First-principles data

HSE06 predicts that monoclinic Cd₂Cs₂S₃ (space group C2/m) has a calculated E_g^dir of 2.47 eV and a calculated band gap including spin-orbit coupling of 2.47 eV.
r2SCAN+U gives trigonal CrMnNaF₆ (space group P321) a calculated E_g^dir of 3.77 eV.
HSE06 gives monoclinic HgCuH₂F₆ (space group P2₁/c) a calculated E_g^dir of 4.32 eV and a calculated band gap including spin-orbit coupling of 4.16 eV.
HSE06 predicts that orthorhombic GaTlO₂ (space group Ima2) has a calculated E_g^dir of 3.39 eV, a calculated band gap including spin-orbit coupling of 3.06 eV and a calculated lowest direct energy gap with spin–orbit effects of 3.19 eV.
HSE06 predicts that tetragonal Cu₂La₂SrO₆ (space group I4/mmm) has a calculated E_g^dir of 3.23 eV.
r2SCAN+rVV10 predicts that rhombohedral NaCmTe₂ (space group R-3m) has a calculated E_g^dir of 1.72 eV.
HSE06 predicts that monoclinic YCs₄F₇ (space group C2/m) has a calculated E_g^dir of 7.00 eV and a calculated band gap including spin-orbit coupling of 6.91 eV.
HSE06 predicts that monoclinic CdCaBr₄ (space group C2/m) has a calculated E_g^dir of 4.24 eV, a calculated band gap including spin-orbit coupling of 4.12 eV and a calculated lowest direct energy gap with spin–orbit effects of 4.12 eV.
HSE06 gives monoclinic Au₂K₂Cs₂O (space group C2/m) a calculated E_g^dir of 2.12 eV, a calculated band gap including spin-orbit coupling of 1.71 eV and a calculated lowest direct energy gap with spin–orbit effects of 2.06 eV.
HSE06 predicts that rhombohedral AmSb₅O₁₂ (space group R-3m) has a calculated E_g^dir of 3.39 eV.
r2SCAN+rVV10 gives Cs3PbGe2Br9 (space group P-3m1) a calculated E_g^dir of 0.97 eV and a calculated band gap including spin-orbit coupling of 0.40 eV.
HSE06 gives C13H14Br2Ti (space group C2/c) a calculated E_g^dir of 2.76 eV and a calculated band gap including spin-orbit coupling of 2.76 eV.
HSE06 gives monoclinic NpIn₃Y₂Te₆ (space group C2/m) a calculated E_g^dir of 0.38 eV.
r2SCAN+rVV10 gives tetragonal BaKSeBr (space group P4/mmm) a calculated E_g^dir of 2.66 eV.
HSE06 predicts that orthorhombic Cr₂BiCaO₈ (space group F222) has a calculated E_g^dir of 1.08 eV.
HSE06 gives orthorhombic NpAgSr₂S₅ (space group Cmc2₁) a calculated E_g^dir of 0.86 eV.
r2SCAN+rVV10 gives trigonal BiPbKBr₆ (space group P-31c) a calculated E_g^dir of 3.33 eV and a calculated band gap including spin-orbit coupling of 2.46 eV.
r2SCAN+rVV10 predicts that alpha-TeI (space group P-1) has a calculated E_g^dir of 0.94 eV and a calculated band gap including spin-orbit coupling of 0.94 eV. As measured, TeI (P-1) has an optical gap of 1.32 eV (α, optical) and a band gap of 1.3 eV (α, single crystal, electrical conductivity vs temperature).
r2SCAN+rVV10 predicts that monoclinic PbFr₂PoSe (space group P2₁/m) has a calculated E_g^dir of 1.35 eV, a calculated band gap including spin-orbit coupling of 0.73 eV and a calculated lowest direct energy gap with spin–orbit effects of 0.87 eV.
HSE06 predicts that triclinic CaMn₂P₄O₁₄ (space group P1) has a calculated E_g^dir of 3.07 eV.
HSE06 gives Cs4V2S7 (space group C2/m) a calculated E_g^dir of 2.05 eV and a calculated band gap including spin-orbit coupling of 2.05 eV.
r²SCAN predicts that monoclinic GeSi (space group C2/m) has a calculated E_g^dir of 1.22 eV.
HSE06 gives triclinic C₇H₅ClN₄ (space group P-1) a calculated E_g^dir of 4.12 eV and a calculated band gap including spin-orbit coupling of 3.95 eV.
r2SCAN+rVV10 predicts that orthorhombic ZnCa₂Sb₂ (space group Cmc2₁) has a calculated E_g^dir of 0.76 eV and a calculated band gap including spin-orbit coupling of 0.30 eV.